At the r²SCAN with spin–orbit coupling + a Boltzmann size-effect model level, L10 PtCd (single-crystalline, specularity parameter p = 0, average over crystal orientations) (remark: not checked against measurements; its bulk resistivity comes from a calculation that missed its lab check) shows a resistivity of a 5 nm wide square wire at 295 K of 27.4 μΩ cm, a resistivity of a 10 nm wide square wire at 295 K of 16.1 μΩ cm, a resistivity of a 20 nm wide square wire at 295 K of 10.2 μΩ cm and a resistivity of a 50 nm wide square wire at 295 K of 6.66 μΩ cm.

According to r²SCAN-D4//ωB97X-D3(BJ), the gas-phase dissociative ionization e⁻ + ZrCl2(NH2)2 → ZrCl2(NH2)⁺ + NH2 + 2 e⁻ (remark: not checked against measurements) has a 0 K thermochemical threshold energy of 11.15 eV.

At the optB88-vdW//rev-vdW-DF2 level, the reaction Mo(N(CH3)2)4(g) + 2 SiH3CH3(g) → MoSi2(s) + 2 HN(CH3)2(g) + 2 CH3NCH2(g) + 2 H2(g) + 2 CH4(g) (remark: this method missed its lab check, putting depositions too far uphill) shows a ZPE-uncorrected reaction energy (electronic energies only) of -0.84 eV, a reaction free energy at 200 °C with each gas at 1 bar of -4.03 eV, a reaction free energy at 300 °C with each gas at 1 bar of -4.67 eV and a reaction free energy at 400 °C with each gas at 1 bar of -5.30 eV.

At the r2SCAN level, substitutional Pt on the Al site at the [001](110) unstable stacking fault in RuAl (Pm-3m) (remark: this method probably overstates the magnetism) shows a Bader charge on Pt at the site closest to the fault plane of -0.62 e, a d_min(Pt–X) at the site nearest the fault plane, X = any neighboring atom of 2.475 Å, a net atomic charge of Pt from Bader analysis, far from the fault of -0.66 e and a Pt nearest-neighbour distance far from the fault plane of 2.611 Å.